{"formula": "Ca10V6O25", "sg": "P-6", "case": "Na on Ca's site", "xc": "the study of a defect (r²SCAN, against HSE06's band edges, with one trapped carrier's self-interaction removed)", "defect formation energy E_f (EF at midgap, most favorable chemical potentials) [eV]": 0.14}